DFT results

Q: What does PET-OMat-S+D3(BJ) (machine-learned potential) give for SnSSe (space group Pccm)?
A: The energy relative to the Ima2 order with 71% unlike pairs is 1.100 meV/atom.